Simulation summary

1. gaseous Mo(CO), name: carbonylmolybdenum: B2GP-PLYP-D3(BJ)//ωB97X-D3(BJ) (remark: this method's mean absolute error is over its lab check's limit; a ground state's spin is unsure) adiabatic electron affinity 0.78 eV